Compound  System  Functional  Remark  Result
S diffusion in Ir toward the stepped (211) surface  1.4 at./nm² of S, subsurface-to-surface migration between the most stable sites, starting depth up to 2.15 Å  rev-vdW-DF2  not checked against measurements; a host atom moved far off its site; the saddle leads to a state with a displaced host atom  Ea (overall, without ZPE) 0.12 eV; ZPE correction to the activation energy -0.03 eV; pre-exponential factor at 300 °C 9.1e+12 s⁻¹
(101)-oriented α-cristobalite SiO2 with a single-silanol surface concentration of 4.9 × 10¹⁴ cm⁻²  In atom (in C6H18ClInSbSi2; bonded to Cl and Sb, and to 2 O of the surface) of the adsorbed product of the step O-InCl2* + Sb(SiMe3)3 → O-InCl(Sb(SiMe3)2)* + SiMe3Cl (earlier: InCl3 monomer binds at O-H and loses Cl as HCl), adsorbed at an areal density of 0.61/nm²  PBEsol ΔSCF on r²SCAN+rVV10 geometries  its lab check passed, but had no case like this; its calibration, in a metal, may not carry over; the product may have lower forms; less sure, as electrons probably drifted into a level that the hole pulls down  binding energy Eb of the indium 3d5/2 level with respect to the vacuum level of the surface without adsorbates (calibrated to one measured line) 450.70 eV
clean (100) surface of germanium with p(2×2) ordering of buckled dimers  N atom (bonded to 2 C and Zr, and to Ge of the surface; one of 2 alike) of intact adsorbed ZrCp(NMe2)3, adsorbed at an areal density of 0.78/nm²  PBEsol ΔSCF on r²SCAN+rVV10 geometries  not checked against measurements  ΔEB(N 1s) referenced to the mean of 3 N atoms bonded to 2 C and Zr in gas-phase CpZr(NMe2)3 1.19 eV
H-containing C_Si complex near the SiO2/4H-SiC(11-20) interface  interface 1, 0.9 Å inside the 4H-SiC  HSE06  one site in one model  integrated spin density in charge state -1 0.00 μB